ωB97M-V/SMD//B3LYP-D4 predicts that the first intermediate in the aqueous cleavage of the In-O bond of In(OH)2(H2O)-OSn(OH)3 (a cluster model of an oxide of In, Ga, Zn or Sn, such as IGZO or ITO) by oxalic acid (3 further explicit waters, etchant at 1 mol/L, a path on which the metal first binds the new group; at this point: with the bond whole and a new group other than water on the metal) has an In(central)–O(leaving) Wiberg index of 0.35.